We ran r²SCAN on Sr2Pt4Ga3As (space group P-4m2) and found that its mean atoms-in-molecules (AIM) charge on Sr is 1.44 e, its mean atoms-in-molecules (AIM) charge on Pt is -1.09 e, its mean atoms-in-molecules (AIM) charge on Ga is 0.53 e and its mean atoms-in-molecules (AIM) charge on As is -0.11 e.
We ran r²SCAN on PdRh2Te2 (space group Ibam) and found that its mean atoms-in-molecules (AIM) charge on Pd is -0.21 e, its mean atoms-in-molecules (AIM) charge on Rh is -0.17 e and its mean atoms-in-molecules (AIM) charge on Te is 0.28 e.
When In2CrF6 (space group P-1) is calculated with r²SCAN+U, the mean atoms-in-molecules (AIM) charge on In is 1.54 e, the mean atoms-in-molecules (AIM) charge on Cr is 1.62 e and the mean atoms-in-molecules (AIM) charge on F is -0.78 e.
We ran r²SCAN on SrZn2AlGe (space group Imm2) and found that its mean atoms-in-molecules (AIM) charge on Sr is 1.35 e, its mean atoms-in-molecules (AIM) charge on Zn is -0.43 e, its mean atoms-in-molecules (AIM) charge on Al is 1.07 e and its mean atoms-in-molecules (AIM) charge on Ge is -1.56 e.
When C11H11Cl2N3O3 (space group P-1) is calculated with r²SCAN+rVV10, the mean atoms-in-molecules (AIM) charge on C is 0.58 e, the mean atoms-in-molecules (AIM) charge on H is 0.16 e, the mean atoms-in-molecules (AIM) charge on O is -1.23 e, the mean atoms-in-molecules (AIM) charge on N is -1.34 e and the mean atoms-in-molecules (AIM) charge on Cl is -0.23 e.
We ran r²SCAN on V2ZnAl (space group P4/mmm) and found that its mean atoms-in-molecules (AIM) charge on V is 0.41 e, its mean atoms-in-molecules (AIM) charge on Zn is -0.59 e and its mean atoms-in-molecules (AIM) charge on Al is -0.22 e.
We ran r²SCAN+U on Cr2F5 (space group C2/c) and found that its mean atoms-in-molecules (AIM) charge on Cr is 1.86 e and its mean atoms-in-molecules (AIM) charge on F is -0.74 e.
When Sr6Bi2PSe (space group P21/c) is calculated with r²SCAN+rVV10, the mean atoms-in-molecules (AIM) charge on Sr is 1.36 e, the mean atoms-in-molecules (AIM) charge on Bi is -2.17 e, the mean atoms-in-molecules (AIM) charge on P is -2.17 e and the mean atoms-in-molecules (AIM) charge on Se is -1.66 e.
When TiMo2 (space group I4/mmm) is calculated with r²SCAN, the mean atoms-in-molecules (AIM) charge on Ti is 1.13 e and the mean atoms-in-molecules (AIM) charge on Mo is -0.56 e.
We ran r²SCAN on Zr4SiAs (space group P4/mcc) and found that its mean atoms-in-molecules (AIM) charge on Zr is 0.80 e, its mean atoms-in-molecules (AIM) charge on Si is -1.71 e and its mean atoms-in-molecules (AIM) charge on As is -1.49 e.
We ran r²SCAN on Sr2Ni2Rh (space group Immm) and found that its mean atoms-in-molecules (AIM) charge on Sr is 1.24 e, its mean atoms-in-molecules (AIM) charge on Ni is -0.66 e and its mean atoms-in-molecules (AIM) charge on Rh is -1.16 e.
When KCoMnS3 (space group P21/m) is calculated with r²SCAN, the mean atoms-in-molecules (AIM) charge on K is 0.83 e, the mean atoms-in-molecules (AIM) charge on Co is 0.82 e, the mean atoms-in-molecules (AIM) charge on Mn is 1.31 e and the mean atoms-in-molecules (AIM) charge on S is -0.99 e.
When SbS8Cl3 (space group P-1) is calculated with r²SCAN+rVV10, the mean atoms-in-molecules (AIM) charge on Sb is 1.63 e, the mean atoms-in-molecules (AIM) charge on S is 0.01 e and the mean atoms-in-molecules (AIM) charge on Cl is -0.57 e.
When Pb4Bi2Te2Se5 (space group R-3m) is calculated with r²SCAN+rVV10, the mean atoms-in-molecules (AIM) charge on Pb is 0.94 e, the mean atoms-in-molecules (AIM) charge on Bi is 0.89 e, the mean atoms-in-molecules (AIM) charge on Te is -0.45 e and the mean atoms-in-molecules (AIM) charge on Se is -0.93 e.
We ran r²SCAN on PbPaVO5 (space group C2/c) and found that its mean atoms-in-molecules (AIM) charge on Pb is 1.44 e, its mean atoms-in-molecules (AIM) charge on Pa is 2.95 e, its mean atoms-in-molecules (AIM) charge on V is 1.89 e and its mean atoms-in-molecules (AIM) charge on O is -1.26 e.
When Ra4PbS5 (space group I4) is calculated with r²SCAN+rVV10, the mean atoms-in-molecules (AIM) charge on Ra is 1.50 e, the mean atoms-in-molecules (AIM) charge on Pb is 0.98 e and the mean atoms-in-molecules (AIM) charge on S is -1.39 e.